Computed values

When a surface Ti atom (bonded to 5 O, and to I of the adsorbate; 1.6 Å below the adsorbate-free surface's top heavy atom; one of 3 alike) beside intact adsorbed HfI4 on hydroxylated anatase TiO₂(001) surface (4.7 terminal OH/nm²) (surface concentration Γ = 0.78 nm⁻²) is calculated with HSE06 ΔSCF on r²SCAN+rVV10 geometries (remark: its lab check passed, but had no case like this; the real surface's full reconstruction is left out; its calibration, in a metal, may not carry over; less sure, as electrons probably drifted into a level that the hole pulls down; less sure for a transition metal in a compound), the E_B(Ti 2p3/2) (adsorbate-free surface E_vac = 0, calibrated to one experimental line) is 463.39 eV.